Calculated properties

V6WGe in Pm-3, neutral Ge-on-V antisite, 32-atom cell / r²SCAN+SOC / density of states within about 0.4 eV of the Fermi energy: 0.876 states/eV per atom
Ag4CuIn in Amm2 / PBEsol / density of states within about 0.2 eV of the Fermi energy: 0.290 states/eV per atom / arithmetic mean of the Voigt and Reuss shear moduli: 25.28 GPa / isotropic Young's modulus in the Voigt–Reuss–Hill (VRH) scheme: 70.49 GPa / Hill-averaged Poisson ratio: 0.394 / aggregate compressional wave velocity V_P: 3.773 km s⁻¹ / transverse sound velocity v_t of the polycrystalline aggregate: 1.578 km s⁻¹